With r2SCAN+rVV10, we obtain for Rb$_2$SrPaS$_4$ (P2/m) a μ_0M_s of 0.049 T.

Calculations on ZrRhSi$_3$ (Cmmm) with DFT (r2SCAN) yield a lightness (L*) of 76, an a* coordinate in CIELAB color space of -1, a color parameter b* of 2 and a C* (CIELAB color) of 2.

With DFT (r2SCAN), we obtain for YScRuPt (P4mm) an unscreened intraband plasma energy of 3.92 eV, a lowest unscreened intraband plasma energy over electric-field directions of 3.25 eV, a lowest volume plasmon energy E$_p$ of 11.85 eV, a localized surface plasmon resonance quality factor −ε$_1$/ε$_2$ at 633 nm of 0.41, a solar absorptance of an opaque sample of 39 % and a fraction of daylight transmitted by a 10-nm-thick film of 32 %.

With r2SCAN+rVV10, we obtain for NH4TlCl4 (I41/a) a H 1s orbital occupancy per atom of 0.5, an occupied H 1s band center relative to the valence band maximum of -6.93 eV, a Cl 3p orbital occupancy per atom of 5.4 and an occupied Cl 3p band center relative to the valence band maximum of -0.93 eV.

Calculations on Zr$_3$Au$_4$Ge$_2$ (P-62m) with DFT (r2SCAN) yield a formation energy from the elements of -0.61 eV per atom.

With hybrid DFT (HSE06), we obtain for BaCa2Ti2O7 (I4/mmm) a calculated direct band gap of 3.54 eV and a calculated E$_g$ (with SOC) of 3.25 eV.

With DFT (r2SCAN), we obtain for Sr$_2$Ni$_3$CuAs$_4$ (P-4m2) a mean Bader basin volume V$_{Bader}$ of Sr of 17.1 Å³, a mean Bader basin volume V$_{Bader}$ of Ni of 14.0 Å³, a mean Bader basin volume V$_{Bader}$ of Cu of 14.0 Å³ and a mean Bader basin volume V$_{Bader}$ of As of 21.2 Å³.

With DFT (r2SCAN), we obtain for Mn$_2$RhPd$_9$ (P4/mmm) a μ_0M_s of 0.82 T and a Fermi-level spin polarization of -55 %.

Calculations on C$_{14}$H$_{23}$NO$_2$ (P-1) with r2SCAN+rVV10 yield a principal EFG component V$_{zz}$ at the N site of -8.17 ×10²¹ V/m², an asymmetry parameter η of the N EFG tensor of 0.09, a N quadrupolar coupling constant C$_Q$ (absolute value) of 4.04 MHz and a position of the highest-frequency peak in the nitrogen NQR spectrum of 3.12 MHz.

With DFT (r2SCAN), we obtain for CaPd$_4$Ga$_2$Al (R-3m) a shortest Pd–Al distance of 2.41 Å, a shortest Pd–Ga distance of 2.54 Å and a shortest Ca–Pd distance of 3.06 Å.

Calculations on HfPt$_9$Sn$_2$ (P4/mmm) with DFT (r2SCAN) yield a lightness (L*) of 82, an a* coordinate in CIELAB color space of -3, a color parameter b* of 1 and a C* (CIELAB color) of 3.

With DFT (r2SCAN), we obtain for Cs$_3$KCa$_2$F$_9$ (P-3m1) an average volume per atom of 20.2 Å³ per atom.

Calculations on CaYTi$_2$O$_6$ (Pc) with hybrid DFT (HSE06) yield a calculated direct band gap of 1.52 eV.

Calculations on Sr$_2$SnO$_4$ (P4$_2$/ncm) with DFT (r2SCAN) yield a principal EFG component V$_{zz}$ at the Sr site of -5.03 ×10²¹ V/m², an asymmetry parameter η of the Sr EFG tensor of 0.46, a Sr quadrupolar coupling constant C$_Q$ (absolute value) of 37.1 MHz, a position of the highest-frequency peak in the strontium NQR spectrum of 6.08 MHz, a principal EFG component V$_{zz}$ at the Sn site of -7.74 ×10²¹ V/m² and an asymmetry parameter η of the Sn EFG tensor of 0.21.

With hybrid DFT (HSE06), we obtain for hexagonal BaBr$_2$ a calculated direct band gap of 4.92 eV, a calculated E$_g$ (with SOC) of 4.72 eV and a calculated SOC-corrected minimum direct gap of 4.72 eV.

With DFT (r2SCAN), we obtain for SrMg$_4$Ga$_2$ (Cmmm) a DOS(E$_F$) of 0.40 per eV per atom.